Crystal & Symmetry & Functional & Remark & Directionally averaged hole effective mass (harmonic mean) [m_0] \\
\hline
BaPbTe2 & R-3m & rMS-RPBEl & doubtful & 0.447 \\
triclinic AlPS₂Te₂ & P1, No. 1 & DFT (PBEsol) & doubtful & 0.630 \\